Calculations on the (010) surface of Cd2SeTe (Cm) (11.1 Å film) with PBEsol yield an ionization potential of 5.4 eV.